Simulation summary

AM05 run on LiLaSnP₂ in Pmmm, orthorhombic, neutral phosphorus vacancy, supercell size: 30 atoms finished: density of states within about 0.4 eV of the Fermi energy = 0.355 states/eV per atom